Simulation summary

Crystal, Symmetry, Method, Remark, Result
Ba2FeSbO6, Fm-3m, HSE, -, calculated minimum direct energy gap 3.40 eV; calculated E_gap with SO coupling 3.34 eV
V6O5F19, P1, HSE, -, calculated minimum direct energy gap 3.58 eV
C10H10BrNO3S, P-1, HSE, -, calculated minimum direct energy gap 3.34 eV; calculated E_gap with SO coupling 3.34 eV
TbFe(CN)6·4H2O, Cmcm, HSE, 4f levels left out, calculated minimum direct energy gap 3.00 eV